Calculated properties

[DFT-PBEsol] CsGeSbCl6 (space group P312, No. 149) (remark: without LO-TO splitting): top optical phonon = 244 cm-1